At the RPBE level, an isolated Cu adatom on Ta(110) (remark: the same calculation in r2SCAN+rVV10 missed its lab check on barriers) shows a hopping diffusion barrier in the easiest direction of 0.285 eV.
According to r2SCAN+rVV10, a single Cu adatom on one layer of pseudomorphic Pd on Ru(0001) (remark: not checked against measurements; the added element's arrangement is assumed) has a hopping diffusion barrier in the easiest direction of 0.099 eV.
According to r2SCAN+rVV10, a single Cu adatom on Cu(111) with Al in a quarter of its top layer (remark: not checked against measurements; the added element's arrangement is assumed) has a hopping diffusion barrier in the easiest direction of 0.192 eV.